DFT results

VFe5Al4 (space group P4/mmm) by DFT (r2SCAN) -> electronic density of states at the Fermi level N(E_F) 0.30 per eV per atom
Y3Ag4Sn4 (space group Immm) by DFT (r2SCAN) -> free-carrier plasma energy without interband screening 2.97 eV, minimum Drude plasma frequency over polarization directions 2.16 eV, ħω of the lowest plasmon 12.50 eV, α_s (opaque sample) 49 %, luminous transmittance of a 10 nm thick film 23 %, width of the hyperbolic region 0.00 eV
MgW4O12 (space group P1) by hybrid DFT (HSE06) -> max. abs. magnetic moment per W atom (within atomic spheres) 0.34 Bohr magnetons
Ba2Rh2Sn3 (space group C2/m) by DFT (r2SCAN) -> 5p-projected electron count per Sn site in the occupied bands 3.0, normalized first moment of the occupied Sn 5p projected density of states about E_F -2.83 eV
BaNi2Bi2 (space group C2/m) by DFT (r2SCAN) -> average Bader charge of Ba 1.27 e, average Bader charge of Ni -0.29 e, average Bader charge of Bi -0.34 e
Sc4MgPd2Ag (space group R-3m) by DFT (r2SCAN) -> minimum Sc–Pd interatomic distance 2.84 Å, minimum Sc–Ag interatomic distance 2.85 Å, minimum Sc–Mg interatomic distance 2.96 Å
Fe8Zn (space group I4/mmm) by DFT (r2SCAN) (remark: metallic, and in good metals electrons carry most of the heat) -> Pugh's ductility index (B/G) 2.95, longitudinal wave speed c_L 5.47 km/s, shear wave velocity 2.64 km/s, average sound speed v_avg 2.97 km/s, Debye characteristic temperature 387 K, lower limit of lattice thermal conductivity 1.1 W/(m·K)
Sc2ZrNiCu2In3 (space group Amm2) by DFT (r2SCAN) -> 3d-projected electron count per Sc site in the occupied bands 1.9, normalized first moment of the occupied Sc 3d projected density of states about E_F -1.77 eV, 4d-projected electron count per Zr site in the occupied bands 3.1, normalized first moment of the occupied Zr 4d projected density of states about E_F -1.93 eV, 3d-projected electron count per Ni site in the occupied bands 8.9, normalized first moment of the occupied Ni 3d projected density of states about E_F -1.80 eV
LaNbGa (space group P4/nmm) by DFT (r2SCAN) -> E_form -0.35 eV per atom
RbAcS2 (space group R-3m) by r2SCAN+rVV10 -> average volume per atom 32.5 Å3/atom
BaAuGa2Si (space group Imm2) by DFT (r2SCAN) -> average Bader charge of Ba 1.24 e, average Bader charge of Au -0.94 e, average Bader charge of Ga 0.00 e, average Bader charge of Si -0.30 e
NpBr4 (neptunium tetrabromide) (space group P2/c) by r2SCAN+rVV10 -> m_e* at 9° from c 3.6 m_e, conduction-band effective mass along b 9.6 m_e, effective electron mass at 9° to the a* axis 26 m_e